First-principles data

With DFT (r2SCAN), we obtain for tetragonal ordered SrPt2In1.5Ga0.5 [P-4m2, #115] an average Bader charge of Sr of 1.46 e, an average Bader charge of Pt of -1.25 e, an average Bader charge of In of 0.56 e and an average Bader charge of Ga of 0.41 e.